First-principles data

Task: estimate the result of a collision-limit estimate on ωB97M-V//PBE0-D3(BJ) for the gas-phase reaction AlMeCl2(NCMe) → AlMeCl2 + MeCN (NCMe: acetonitrile) (remark: not checked against measurements).
Answer: log10 of the upper limit to the high-pressure-limit rate constant (s⁻¹) at 200 °C 6.9, log10 of the upper limit to the high-pressure-limit rate constant (s⁻¹) at 300 °C 8.7 and log10 of the upper limit to the high-pressure-limit rate constant (s⁻¹) at 400 °C 10.0